Calculated properties

## MoSi6W2(001) (space group C222), film 19.9 angstroms in thickness
DFT-r2SCAN results
work function: 4.18 eV

## LuRu2Si2(100) (space group I4/mmm), film 6.2 angstroms in thickness
DFT-PBE results
work function: 4.42 eV

## W3Mo2 (space group Fmmm), (010) surface, 8.9 Å film
DFT (LDA) results
work function: 4.75 eV

## HfN2Zr(010) (space group C2/m), film 6.4 angstroms in thickness
DFT-PBE results
work function: 3.13 eV

## SrLa, (11-20) film, about 8 Å thick, with Ca for the outermost Sr
DFT-PBEsol results
work function: 2.85 eV

## Ge3SiTi2(100) (space group C2), film 6.5 angstroms in thickness
DFT-r2SCAN results
work function: 4.32 eV

## CoPd(10-10) (space group R-3m), film 4.6 angstroms in thickness
DFT-PBE results
work function: 4.73 eV

## Ac3La, thin (111)-oriented layer, slab thickness of about 9 Å
DFT-PBEsol results
work function: 3.08 eV